Simulation summary

Within MACE-MPA-0 (machine-learned potential), Pd7Li (space group Fm-3m, cubic) is found to have a wavenumber of the lowest-lying optical phonon at the Brillouin zone centre (negative if imaginary) of 75.20 cm-1.